crystal; system; functional; remark; charge transition level (CTL) +1/0 with the β-Ga2O3 VBM set to zero [eV]; transition level below conduction band of β-Ga2O3 (+1/0) [eV]; defect level (+1/0) above EV of a-Al2O3 [eV]; CTL (+1/0) depth below the a-Al2O3 CBM [eV]; charge transition level (CTL) +1/-1 with the β-Ga2O3 VBM set to zero [eV]; transition level below conduction band of β-Ga2O3 (+1/-1) [eV]
interstitial H near the amorphous Al2O3/β-Ga2O3(-201) interface; 0.2 Å into the β-Ga2O3 from interface 1, bonded to 1 O at charge +1, bonded to 3 Al at charge -1; hybrid DFT (HSE06); "one site in one model; one charge is only metastable; its depth differs with its charge; this method missed its lab check"; 6.15; -1.95; 5.47; -0.03; 4.46; -0.27